DFT results

Task: estimate the PBEsol on HSE06 geometries result for Li<sub>Ga</sub> in GaN (charge -1, spin 1/2, about C3v symmetry, nucleus: Ga with 4 N at 1.88 to 1.97 Å, 3.87 Å from the atom with the most spin, mean of 6 alike).
Answer: quadrupole coupling eQVzz/h of ⁶⁹Ga -20.0 MHz and net spin on the atom (in its Voronoi cell) 0.000 electrons

Task: estimate the HSE06 result for N on O's site in InGaZnO4 (P2/m) (Ga and Zn ordered in rows, charge +1, spin 1, on the O site with 2 Ga and 2 Zn at a mean 1.99 Å, about Cs symmetry, nucleus: Ga with 4 O at 1.87 to 2.19 Å and 1 N at 1.95 Å, 1.95 Å from the atom with the most spin) (remark: this charge is never the stable one).
Answer: quadrupole coupling eQVzz/h of ⁶⁹Ga 12.0 MHz, field-gradient asymmetry η 0.66, net spin on the atom (in its Voronoi cell) -0.007 electrons, net s spin on the atom (in its PAW sphere) -0.010 electrons, net p spin on the atom (in its PAW sphere) -0.016 electrons and net d spin on the atom (in its PAW sphere) 0.008 electrons

Q: What does PBEsol on HSE06 geometries give for a nearest-neighbor V<sub>O</sub>–Mg<sub>Ga</sub> pair in beta-Ga<sub>2</sub>O<sub>3</sub> (C2/m) (charge 0, spin 1/2, on the O site with 3 Ga at a mean 1.91 Å and the Ga site with 6 O at a mean 2.00 Å, about C1 symmetry, nucleus: Ga with 5 O at 1.91 to 1.98 Å, 3.52 Å from the atom with the most spin) (remark: this charge is never the stable one)?
A: The quadrupole coupling eQVzz/h of ⁶⁹Ga is 29.3 MHz and the net spin on the atom (in its Voronoi cell) is 0.062 electrons.

Task: estimate the PBEsol on HSE06 geometries result for C on Si's site next to Ga on Si's site in α-quartz SiO2 (P3221) (charge 0, spin 1/2, about C1 symmetry, nucleus: Ga with 4 O at 1.77 to 1.95 Å, part of the defect, 3.55 Å from the atom with the most spin).
Answer: quadrupole coupling eQVzz/h of ⁶⁹Ga 51.5 MHz and net spin on the atom (in its Voronoi cell) 0.000 electrons